{"formula": "MgPb4Se3S2", "sg": "Immm", "xc": "PBE0", "remark": "doubtful: it includes the strain energy of another functional's geometry", "mixing energy relative to MgPb₄S₅ and MgPb₄Se₅ in the Immm structure [meV per atom]": 11.27}